Computed values

HSE06 predicts that LaNiAs2 (space group P4/nmm) (remark: doubtful: it includes the strain energy of another functional's geometry) has a formation energy from the elements of -1.0 eV atom⁻¹.
MACE-MPA-0+D3(BJ) (machine-learned potential) predicts that a sheet of BiSbSeTe2 (space group Cm) (1 layer) has a formation energy from the elements of -0.2 eV atom⁻¹.
PBEsol gives Au5In2 (space group C2/c, #15) a formation energy from the elements of -0.1 eV atom⁻¹.
r2SCAN+SOC predicts that Ir4Rh4Zn4AlIn3 (space group P-43m, #215) (remark: doubtful: it includes the strain energy of another functional's geometry) has a formation energy from the elements of -0.4 eV atom⁻¹.
PBEsol gives Sc2ZrZn (space group P4/mmm, #123) a formation energy from the elements of -0.2 eV atom⁻¹.
OFR2 gives Zr2TiGe2 (space group P4/mbm) (remark: doubtful: it includes the strain energy of another functional's geometry) a formation energy from the elements of -0.8 eV atom⁻¹.
PET-OMAD-S (machine-learned potential) gives Pt4SeS7 (space group Pm, #6) (remark: doubtful: it includes the strain energy of another functional's geometry) a formation energy from the elements of -0.4 eV atom⁻¹.
r2SCAN+SOC predicts that Fr3Ag3Sb2 (space group R-3m, #166) has a formation energy from the elements of -0.4 eV atom⁻¹.
optPBE-vdW predicts that Rh2Al3In3 (space group Pmc21) has a formation energy from the elements of -0.4 eV atom⁻¹.
WC gives Hf5RuZn4 (space group P4/mmm, #123) a formation energy from the elements of -0.3 eV atom⁻¹.
PBEsol predicts that Co2Cu5 (space group C2/m, #12) has a formation energy from the elements of 0.1 eV atom⁻¹.
MACE-MPA-0 (machine-learned potential) gives Pt2Co4Ni3IrAl10 (space group Cm, #8) a formation energy from the elements of -0.7 eV atom⁻¹.